DFT results

ωB97X-D3(BJ) predicts that the insertion reaction SiF₄ + GeH₂ → GeH₂FSiF₃ in the gas phase has a charge on the silicon centre in the product by Hirshfeld partitioning of 0.51 e and a charge on the germanium centre in the product by Hirshfeld partitioning of 0.36 e.